Ni2AgAl4 in I4mm, tetragonal by DFT (PBEsol) → atomic volume 13.7 Å³ per atom